First-principles data

Calculations on the intermediate in the aqueous cleavage of the Si-F bond of Si(OH)F2-F by OH⁻ (3 further explicit waters, etchant at 1 mol/L, associative path; at this point: adduct) with ωB97M-V/SMD//B3LYP-D4 yield a Si-F Wiberg bond order (bond to the leaving group) of 0.58, an IAO charge on the central Si atom of 1.99 e and a leaving-fluorine IAO charge of -0.61 e.

Calculations on a single gas-phase pair of neutral B and N atoms (lowest electronic state found, relative to the separate atoms) with scalar-relativistic PBE0 (remark: not checked against measurements) yield an energy relative to the separated atoms at R = 0.05 Å of 7370.6 eV, an energy relative to the separated atoms at R = 0.07 Å of 4737.5 eV, an energy relative to the separated atoms at R = 0.1 Å of 2869.7 eV, an energy relative to the separated atoms at R = 0.125 Å of 2044.1 eV, an energy relative to the separated atoms at R = 0.15 Å of 1515.7 eV and an energy relative to the separated atoms at R = 0.2 Å of 895.6 eV.

With r2SCAN meta-GGA, we obtain for a Ga atom (bonded to 5 O; 3.78 Å from the defect) at interstitial H (charge -1; as H on metal; nearest metals Ga at 1.6 Å, Ga at 2.4 Å, Zn at 2.4 Å, Ga at 2.8 Å and Zn at 2.9 Å) in amorphous 1:3:2 indium-gallium-zinc oxide (remark: such values missed their lab check; a learned potential made the glass; usually not the lowest form at this charge; includes a lasting rearrangement of the glass) a ⁷¹Ga QCC (C_Q) of 25.5 MHz and an asymmetry η$_{Q}$ of the quadrupole coupling tensor of 0.20.

Calculations on arsenic-site tin (Sn$_{As}$) in indium monoarsenide with r²SCAN+rVV10 (remark: this charge state isn't settled) yield a distance between Sn and its nearest neighbor In in the +1 charge state of 2.75 Å and a Sn off-site displacement, q = +1 of 0.01 Å.

With r²SCAN-D4//ωB97X-D3(BJ), we obtain for the gas-phase electron-impact dissociative ionization ZnCl(NH$_{2}$) + e⁻ → Cl⁺ + Zn(NH$_{2}$) + 2e⁻ (remark: not checked against measurements) a 0 K thermochemical threshold energy of 17.58 eV.

With PBEsol ΔSCF on r²SCAN+rVV10 geometries, we obtain for a C atom (in C3H8N; bonded to 3 H and N) of the adsorbed product of the step Hf(NEtMe)4 → Hf(NEtMe)3* + NEtMe* on beta-Si$_{3}$N$_{4}$ (0001) (clean surface) (coverage 0.67 per nm²) (remark: not checked against measurements; the surface is metastable, as it has a lower form; the product may have lower forms) a C 1s core-level shift relative to C bonded to 3 H and one N in gas-phase Hf(NEtMe)4 of -0.29 eV.

Calculations on interstitial N in HfZrO4 in Pc (polar orthorhombic phase, Hf and Zr in alternate (001) planes, charge +1) with r2SCAN meta-GGA (remark: such values missed their lab check) yield an initial-state shift in O 1s core-electron binding energy (ΔCEBE) from its perfect-crystal value, for a single atom 1.4 Å from the defect center of 2.18 eV, an initial-state shift in O 1s core-electron binding energy (ΔCEBE) from its perfect-crystal value, for a single atom 1.5 Å from the defect center of 2.39 eV, an initial-state shift in O 1s core-electron binding energy (ΔCEBE) from its perfect-crystal value, for a single atom 2.4 Å from the defect center of 0.07 eV, an initial-state shift in O 1s core-electron binding energy (ΔCEBE) from its perfect-crystal value, for a single atom 2.6 Å from the defect center of 0.17 eV, an O 1s core-electron binding energy shift ΔCEBE referenced to defect-free bulk (initial-state model, mean of 3 atoms at a distance of 2.9 Å from the defect centre) of 0.16 eV and an initial-state shift in O 1s core-electron binding energy (ΔCEBE) from its perfect-crystal value, for a single atom 3.0 Å from the defect center of 0.23 eV.

With harmonic transition-state theory on RPBE//rev-vdW-DF2, we obtain for CH$_{3}$CHC(CH)CHCHCH(a) → CHCHCHCCH(a) + CH$_{3}$CH(a) at the Si-terminated CoSi$_{2}$(111) surface a 200 °C forward rate constant, log10(k/s⁻¹) of 3.5, a 300 °C forward rate constant, log10(k/s⁻¹) of 5.2, a 400 °C forward rate constant, log10(k/s⁻¹) of 6.5 and a base-10 logarithm of the per-site reverse rate constant in s⁻¹ at 300 °C and unit coverages of 3.3.

With HSE06 (partly with r²SCAN force constants) + T-matrix and Boltzmann transport, we obtain for the oxygen monovacancy (V_O) in monoclinic gallium sesquioxide (threefold (two octahedral Ga neighbors) O site, charge +2, no free-carrier scattering, averaged over directions) (remark: the same calculation in r2SCAN missed its lab check on dopants that give free carriers; the defect's scattering is probably a little low; a lower structure may have been missed; this charge state may not be the stable one) a lattice thermal conductivity at 300 K for a defect concentration of 1 × 10¹⁷ cm⁻³ of 16.2 W m⁻¹ K⁻¹, a κ$_{L}$ at 300 K with 1 × 10¹⁸ defects/cm³ of 16.1 W m⁻¹ K⁻¹, a 300 K lattice thermal conductivity at a defect density of 1E19 cm-3 of 15.4 W m⁻¹ K⁻¹, a lattice thermal conductivity κ$_{L}$ (300 K, 1e20 defects/cm³) of 11.6 W m⁻¹ K⁻¹ and a lattice thermal conductivity at 300 K for a defect concentration of 1 × 10²¹ cm⁻³ of 5.64 W m⁻¹ K⁻¹.

With rev-vdW-DF2, we obtain for NbCl2 adsorbed on Si-terminated NbSi2(10-12) (remark: the surface itself rearranges) a d(Nb_ads–Si_surf), shortest of 2.51 Å, a shortest bond from adsorbate Nb to surface Nb of 2.81 Å, a d(Cl_ads–Nb_surf), shortest of 2.60 Å and a maximum Nb-Cl bond length within the adsorbate of 2.56 Å.

With r2SCAN meta-GGA, we obtain for a fluorine–hydrogen defect pair (F$_{O}$–H$_{i}$) in cubic yttrium sesquioxide in Ia$\bar{3}$, #206 (in its lowest form at each charge) (remark: the supercell may bias an open shell's anisotropy; not checked against measurements) a minimum principal component of the elastic dipole tensor, charge state -1, Fermi level at the valence band maximum (positive for expansion) of 3.5 eV, an intermediate principal double-force moment of the defect (elastic dipole, positive = expansive), charge -1, Fermi level at the top of the valence band of 6.3 eV and a maximum eigenvalue of the elastic dipole tensor P$_{ij}$ for q = -1 and E$_{F}$ = E$_{VBM}$ (positive = expansive) of 7.2 eV.

Calculations on the BH$_{2}$OC(CH$_{3}$)(CHC(CH$_{3}$)(O)) adsorbate on Mo(321) with rev-vdW-DF2 (remark: this method missed its lab check on binding energies) yield a harmonic Gibbs free energy of adsorption at 10 Pa and 200 °C of -2.21 eV, a harmonic Gibbs free energy of adsorption at 10 Pa and 300 °C of -1.90 eV and a harmonic Gibbs free energy of adsorption at 10 Pa and 400 °C of -1.60 eV.

Calculations on titanium in an interstitial position (Ti$_{i}$) in gallium monophosphide with r2SCAN meta-GGA (remark: the spin is unsure; a lower state may be missing) yield a local magnetic moment on the Ti atom in charge state +2, within its PAW sphere of 1.36 μB, a local magnetic moment on the Ti atom in charge state +1, within its PAW sphere of 1.73 μB, a local magnetic moment on the Ti atom in charge state 0, within its PAW sphere of 1.27 μB and a local magnetic moment on the Ti atom in charge state -1, within its PAW sphere of 0.71 μB.

With optB88-vdW//r²SCAN+rVV10, we obtain for the reaction TiCl4 → TiCl3* + Cl* at a full inhibitor layer of bis(dimethylamino)dimethylsilane (bound by SiMe2(NMe2)2 → SiC6H17N2* + ½ H2; 1.9 per nm²) on clean Ru(0001) (1.57 nm² cell) (remark: not checked against measurements; the inhibitors move aside, over an unknown barrier; the top may be a constrained point on the way into the layer) a TS energy relative to separated reactants of -0.62 eV and a change in transition-state energy on inhibition, inhibited minus uninhibited, most favourable site on each surface of 2.05 eV.

With r2SCAN meta-GGA, we obtain for a Zn atom (bonded to 4 O; 3.65 Å from the defect) at interstitial H (charge -1; as H on metal; nearest metals Ga at 1.6 Å, Zn at 2.4 Å, Ga at 3.0 Å, Ga at 3.2 Å and Zn at 3.3 Å) in amorphous Ga-Zn oxide (Ga:Zn = 1:1) (remark: not checked against measurements; a learned potential made the glass; usually not the lowest form at this charge; without the cell's charged background, about 0.2 eV higher per unit of positive charge; with the core hole its sign may differ) an initial-state Zn 1s core-level binding energy shift relative to the Zn average in the defect-free film of 0.00 eV and a Zn 1s binding energy shift in the initial-state approximation, relative to the same atom without the defect of 0.06 eV.

With r²SCAN ΔSCF on r²SCAN+rVV10 geometries, we obtain for a surface Al atom (bonded to 5 O; 1.6 Å below the adsorbate-free surface's top heavy atom; one of 2 alike) beside intact adsorbed MoOCl4 on bare alpha-Al$_{2}$O$_{3}$ (0001) (coverage 0.73 per nm²) (remark: its lab check passed, but had no case like this; partly dissociated, with a bond stretched by over 18%; its calibration, in a metal, may not carry over; a bond of the surface opens) an E$_{B}$(Al 2p3/2) (adsorbate-free surface E$_{vac}$ = 0, calibrated to one experimental line) of 78.67 eV.

With HSE06 on r²SCAN geometries, we obtain for an O atom (neighbours Ga at 1.92 Å (which has 4 O), Zn at 1.97 Å (4 O), In at 2.13 Å (5 O), Zn at 2.25 Å (5 O); 2.48 Å from the defect) at an O vacancy (charge 0; the missing O was bonded to 3 In and 1 Ga; nearest metals Ga at 1.8 Å, In at 2.0 Å, In at 2.3 Å, In at 2.6 Å and Ga at 3.6 Å) in InGaZnO$_{4}$ with an amorphous structure (remark: such values missed their lab check; a learned potential made the glass; it may ionize in a larger cell) a NQCC C_Q for ¹⁷O of 2.24 MHz and an asymmetry η$_{Q}$ of the quadrupole coupling tensor of 0.58.

Calculations on the reaction CH2CCH* → CH2C* + CH* on N/Ti-terminated TiN(100) with r²SCAN+rVV10//rev-vdW-DF2 (remark: the same calculation in rev-vdW-DF2 missed its lab check) yield a forward barrier E$_{a}$,fwd, referenced to the adsorbed reactant of 2.10 eV.

With r²SCAN+rVV10, we obtain for a free-standing (101) film of 8 cation layers cut from polar orthorhombic (Pca21) HfO2 (polar axis c, 1×2 cell, with 3 × (F⁻ added on the positive face and O replaced by F on the negative face) per 73 Å² cell) (remark: not checked against measurements) an avg. cation Bader charge, cation layer no. 7 from positive polar face of 2.65 e and an avg. cation Bader charge, cation layer no. 8 from positive polar face of 2.62 e.

Calculations on the reactant complex of the gas-phase ligand exchange IrCl(CO)3 + BH3 → IrH(CO)3 + BH2Cl (singlet) with ωB97X-D3(BJ) yield a ΔS(298 K, 1 bar) relative to separated reactants of -131.8 J/(mol K), a r(Ir–B) for the extra bond linking the two reactants of 2.44 Å, a Mayer bond order of the additional Ir–B bond between the two reactants of 0.40 and a Σq_Hirshfeld (atoms of reactant 1) of 0.30 e.

With detailed balance with unit sticking on optB88-vdW//rev-vdW-DF2, we obtain for Al(EtCp)I2 adsorbed on Al/Co-terminated CoAl(110) (remark: the same calculation in rev-vdW-DF2 missed its lab check on binding energies; a bond is so stretched that an adsorbate may be little more than its pieces; some starts fell apart, so it may be short-lived) a log10 k$_{des}$(200 °C) in s⁻¹ of -21.3, a log10 k$_{des}$(300 °C) in s⁻¹ of -14.2 and a log10 k$_{des}$(400 °C) in s⁻¹ of -9.2.

Calculations on an ordered monolayer of the carboxylic acid C9H18O2 (R-COOH → RCOO* + ½ H2, R = octyl) on bare W(110) (4.72 molecules per nm², 1 per cell) with BEEF-vdW on rev-vdW-DF2 geometries (remark: not checked against measurements) yield a SAM formation energy per molecule vs the unfunctionalized surface and gas-phase precursor (negative if exothermic) of -2.42 eV and a work function of the unfunctionalized surface of 5.07 eV.

Calculations on the gas-phase dissociation OsMe2 → OsMe + CH3 with B2GP-PLYP-D3(BJ)//ωB97X-D3(BJ) (remark: not checked against measurements) yield an energy required to break the bond at T = 0 K of 2.70 eV.

With r²SCAN-D4//ωB97X-D3(BJ), we obtain for dissociative electron ionisation of an isolated SbOCl$_{2}$ molecule into SbCl$_{2}$⁺, atomic oxygen and 2 outgoing electrons (remark: not checked against measurements) a 0 K thermochemical threshold energy of 11.47 eV.

With LAK on r²SCAN geometries, we obtain for an O atom (bonded to 1 In and 2 Ga; 3.39 Å from the defect) at interstitial H (charge +1; as a hydroxyl; nearest metals In at 2.4 Å, Ga at 2.5 Å, Ga at 2.6 Å, Ga at 2.8 Å and Ga at 3.0 Å) in amorphous 1:4:1 indium-gallium-zinc oxide (remark: such values missed their lab check; a learned potential made the glass) a NQCC C_Q for ¹⁷O of 6.01 MHz.

Calculations on Mo migration by the vacancy mechanism in Ti2N in P42/mnm (on Ti's site, paired with a vacancy of Ti) with optB86b-vdW on r²SCAN geometries (remark: not checked against measurements; activation energies built on it missed their lab check) yield a 3D migration barrier of 3.11 eV and an energy of the highest solute–vacancy exchange transition state above the lowest-energy solute–vacancy pair of 3.11 eV.

Calculations on InGaZnO$_{4}$ (space group R3m) with 6.25% W substitution on the In sublattice (7.7×10²⁰ cm⁻³) (crystal with Ga and Zn in separate layers, periodic array of neutral dopants, at the undoped r2SCAN lattice, site symmetry 3m, no spin-orbit coupling) with LAK on r²SCAN geometries (remark: not checked against measurements; its carriers are neither clearly free nor bound) yield a doping-induced valence band edge shift (aligned at the host cores) of -0.002 eV, a Bloch character retained by the valence band edge of 99 %, a percentage contribution of tungsten to the valence band maximum (VBM) of 0.0 %, a VB edge exchange splitting (minority spin minus majority spin) of 0.002 eV, a change in CBM energy due to doping, with the host atom cores as reference of 0.013 eV and a CBM spectral weight of 88 %.

Calculations on the transition state of the gas-phase reaction MoH2Cp2 + Si(NH2)4 → MoH(NH2)Cp2 + SiH(NH2)3 (singlet path; second reactant: a molecular model of an amino group; surface modeled: silicon nitride) with ωB97X-D3(BJ) yield a r_Mo–H (breaking bond) of 2.22 Å, a Mayer bond order (MBO) of the Mo–H bond being broken of 0.35, a r_Si–N (breaking bond) of 1.87 Å, a Mayer bond order (MBO) of the Si–N bond being broken of 0.74, an interatomic distance R(Mo-N) of the incipient bond of 2.17 Å and a Mayer bond order of the forming Mo-N bond of 0.59.

With RPBE, we obtain for the hcp Ru(0001) / Zr-terminated CrB-type ZrSi(010) junction (listed from the bottom up, matched at 15:7 surface cells, strained by up to 2.1%, each crystal's close-packed rows turned from the last one's by 5°) (remark: the same calculation in r2SCAN missed its lab check; an idealized interface) a W$_{ad}$ (ZrSi on Ru) of 3.00 J/m2.

With HSE06 hybrid DFT, we obtain for polar orthorhombic (Pca21) HfO2 with Te on 6.25% of the cation sites (stress-free, one quasi-random Hf30Te2O64 cell) (remark: not checked against measurements) a lattice parameter a of 5.270 Å, a unit-cell edge b of 5.052 Å and a lattice constant c of 5.074 Å.

Calculations on the gas-phase dissociative electron attachment e⁻ + GeClBr2 → GeBr2 + Cl⁻ with PBE0-D3(BJ)//ωB97X-D3(BJ) (remark: not checked against measurements) yield a 0 K thermochemical threshold energy of -1.39 eV.

With r2SCAN meta-GGA, we obtain for a Zn atom (neighbours O at 1.94, 2.01, 2.03 and 2.08 Å; H at 1.73 Å; nearest metal Ga at 2.72 Å; 1.73 Å from the defect) at interstitial H (charge 0; as H on metal; nearest metals Zn at 1.7 Å, Zn at 1.9 Å, Zn at 2.9 Å, Zn at 3.0 Å and Ga at 3.1 Å) in amorphous Ga-Zn oxide (Ga:Zn = 1:2) (remark: a learned potential made the glass; the isotropic part lacks core polarization; this form is never the stable one in HSE06) an isotropic ⁶⁷Zn hyperfine coupling constant of -49.8 MHz, a ⁶⁷Zn hyperfine coupling A$_{xx}$ (smallest-magnitude principal value) of -37.9 MHz, a ⁶⁷Zn hyperfine principal value (intermediate in magnitude) of -41.2 MHz and a ⁶⁷Zn HFC tensor principal value of greatest magnitude of -70.4 MHz.